[LDA] Sc4Sn2S7N (space group Immm), large pair separation (remark: doubtful: the average over energy may be far from the value at the Fermi level itself, and can even change the other way): DOS within ~0.4 eV of E_F = 0.262 states/eV per atom
[LDA] Sc3Pd2Zn (space group P4/mmm), (110) surface, film thickness 9.3 Å: work function φ = 3.22 eV
[SG4] VWAsP (space group Pmn21) (remark: doubtful: it includes the strain energy of another functional's geometry): heat of formation = -0.53 eV atom⁻¹
[PBEsol+DMFT] Fe5Ga3 (space group Cmmm), point defect Ru_Fe (site 1 of 3), x_Ru = 20%: largest persistent d-electron local moment in the paramagnet = 2.059 μ_B, maximum short-time (τ = 0) d-shell moment = 2.448 μ_B